Computed values

ruthenium in P6₃/mmc, hexagonal, adsorbed I* on the (0001) facet, I in a mid-terrace fcc site, bound to 3 terrace Ru atoms, one I per 8.1 Å of step, close-packed A step (square microfacet), unreconstructed vicinal (01-19) surface, alternating A and B steps, mean terrace width 10.5 Å by PBEsol → perpendicular distance d⊥ above the bulk-terminated terrace 2.13 Å, shortest iodine-ruthenium distance 2.68 Å
aluminum in Fm-3m, cubic, adsorbed C* on the (111) facet, unreconstructed, with the B step (close-packed, with a triangular microfacet), on the vicinal (332) surface with terraces 13.1 Å wide, one C per 8.5 Å of step, with C in the terrace's middle, bonded to 3 Al of the terrace and 1 Al beneath the surface by PBEsol → perpendicular distance d⊥ above the bulk-terminated terrace 0.03 Å, shortest carbon-aluminum distance 1.92 Å